Computed values

We ran r2SCAN+rVV10 on the band of the rock of CH3 bonded to C (mixed with the rock of CH3 bonded to N; rock of CH2 bonded to C and N; the highest in wavenumber of 3 such; one mode per cell) at the reacting site after the step N-H* + Hf(NEtMe)4 → N-Hf(NEtMe)3* + HNEtMe on (101)-oriented alpha-cristobalite SiO₂ with 4.9 surface NH₂ sites per nm² (1.6 nm² cell) (remark: such values missed their lab check in r2SCAN+rVV10; one of several forms of this termination; the product may have lower forms) and found that its harmonic wavenumber is 1224 cm-1.
When Rh replacing Pb in ordered PbZr₀.₅Ti₀.₅O₃ (R3m, #160) (on the 3a site with 9 O neighbours at a mean 2.77 Å, with the pure elements as reservoirs) is calculated with rev-vdW-DF2 with HSE06 band edges (remark: not checked against measurements), the formation energy with Fermi level in mid gap is 2.55 eV and the most stable charge with Fermi level in mid gap is -1 e.
We ran harmonic transition-state theory on r2SCAN+rVV10//rev-vdW-DF2 on the reaction AlH2I* → AlH2* + I* on Al/Cu-terminated η2-CuAl(001) (axes b < c < a) (remark: the same calculation in rev-vdW-DF2 missed its lab check on barriers) and found that its log10 of the forward rate constant in s⁻¹ (200 °C) is 10.4, its log10 of the forward rate constant in s⁻¹ (300 °C) is 10.7, its log10 of the forward rate constant in s⁻¹ (400 °C) is 10.9, its log10 of the backward rate constant in s⁻¹ (300 °C, per site at unit coverages) is 10.2 and its log10 of the reaction probability per collision from the gas (300 °C) is 0.0.
When an O atom (bonded to 4 Zn; 2.96 Å from the defect) at an O vacancy with one H 3.4 Å away (charge -1; as H on metal; the missing O was bonded to 4 Zn; the metals nearest to the vacant site are In at 1.8 Å, Zn at 1.9 Å, Zn at 1.9 Å, Zn at 2.7 Å and Zn at 3.1 Å) in amorphous In-Zn-O with In:Zn = 1:3 is calculated with r2SCAN meta-GGA (remark: not checked against measurements; a learned potential made the glass; it may ionize in a larger cell; metals trap two of the electrons, and in HSE06 such forms are almost never as stable as charge +1; without the cell's charged background, about 0.2 eV higher per unit of positive charge; with the core hole its sign may differ), the initial-state O 1s binding-energy shift (relative to its element's mean in the defect-free film) is -0.07 eV and the initial-state O 1s binding-energy shift (relative to the same atom without the defect) is 0.29 eV.
We ran optB88-vdW on rev-vdW-DF2 geometries on an ordered monolayer of the phosphonic acid C6H2F5O3P (R-PO(OH)2 → RPO3H* + ½ H2, R = pentafluorophenyl) on bare NiAl(110) (3.46 molecules per nm², 2 per cell) (remark: not checked against measurements) and found that its reaction energy per molecule (from the uncoated surface and the gas, negative if favourable) is -2.85 eV.
We ran HSE06 hybrid DFT on N replacing P paired with a P antisite on the In site in InP (charge +1, spin 1/2, about C3v symmetry, nucleus: In with 4 P at 2.54 to 2.61 Å, 7.05 Å from the atom with the most spin, mean of 3 alike) (remark: this charge is never the stable one; the isotropic part lacks core polarization) and found that its principal ¹¹⁵In hyperfine value (smallest in size) is 13.7 MHz, its principal ¹¹⁵In hyperfine value (middle in size) is 14.0 MHz and its principal ¹¹⁵In hyperfine value (largest in size) is 18.7 MHz.
We ran r2SCAN+rVV10 with HSE06 band edges on Sc replacing Bi in BiSbTe₃ (P2/m, #10) (an ordered alloy, with the pure elements as reservoirs) (remark: an unsure finite-size correction; not checked against measurements) and found that its formation energy with Fermi level in mid gap is -2.81 eV and its most stable charge with Fermi level in mid gap is 0.00 e.
We ran HSE06 on r2SCAN geometries on a Ga atom (bonded to 4 O; to 5 O without the defect; 2.85 Å from the defect) at an O vacancy holding one H (charge -1; as H on metal; the missing O was bonded to 3 Ga; nearest metals Ga at 1.2 Å, Ga at 1.8 Å, Ga at 2.8 Å, Ga at 2.9 Å and Zn at 3.5 Å) in amorphous Ga-Zn-O with Ga:Zn = 2:1 (remark: such values missed their lab check; a learned potential made the glass; metals trap two of the electrons) and found that its quadrupole coupling C_Q of ⁷¹Ga is 19.3 MHz.
When a free-standing ZrO₂ slab (parent phase: monoclinic P21/c, orientation: (111), cation layers: 6) (bare, doped with 2 Y for Zr and 1 O vacancy per 49 Å² cell, dopants in the middle layers) is calculated with r2SCAN+rVV10 (remark: not checked against measurements), the solution energy (taking up bixbyite Y2O3 and giving off monoclinic ZrO2) is 0.678 eV per Y and the magnitude of the change on doping in the vacuum-level step is 0.24 eV.
We ran r2SCAN+rVV10 on N,H-codoped polar orthorhombic HfO₂ (Pca2_1) with N on 3.12% and H on 3.12% of the anion sites (stress-free, Hf32O60N2H2 cell, single domain, axis 1 the long one and 3 along the polarization as counted from fluorite) and found that its clamped-ion piezoelectric constant e33 is 0.59 C/m², its internal-strain part of the piezoelectric constant e33 is -1.67 C/m² and its clamped-ion elastic constant C33 is 453 GPa.
When the insertion MoBr₄(g) + SiF₂(g) → Mo(SiBrF₂)Br₃(g) is calculated with transition-state theory with Eckart tunneling on r2SCAN-D4//ωB97X-D3(BJ) (remark: the same calculation in ωB97M-V missed its lab check on rates; in ωB97M-V at 300 °C it's limited by collisions, so only an upper bound; a lower saddle may exist; overstated, as the saddle lies below the reactants; may be far slower at low pressure), the log10 of the rate constant in cm³ molecule⁻¹ s⁻¹ (100 °C, high-pressure limit) is -9.5, the log10 of the rate constant in cm³ molecule⁻¹ s⁻¹ (200 °C, high-pressure limit) is -9.5, the log10 of the rate constant in cm³ molecule⁻¹ s⁻¹ (300 °C, high-pressure limit) is -9.4 and the log10 of the rate constant in cm³ molecule⁻¹ s⁻¹ (400 °C, high-pressure limit) is -9.4.
We ran PBEsol on HSE06 geometries on Y replacing Al paired with the O vacancy in α-Al₂O₃ (charge -1, spin 1/2, about C1 symmetry, nucleus: O with 3 Al at 1.80 to 1.92 Å and 1 Y at 2.27 Å, 2.27 Å from the atom with the most spin) and found that its isotropic ¹⁷O hyperfine coupling a is -18.2 MHz, its axial ¹⁷O hyperfine coupling b (A∥ = a + 2b) is -4.70 MHz, its quadrupole coupling eQVzz/h of ¹⁷O is 2.73 MHz and its net spin on the atom (in its Voronoi cell) is 0.042 electrons.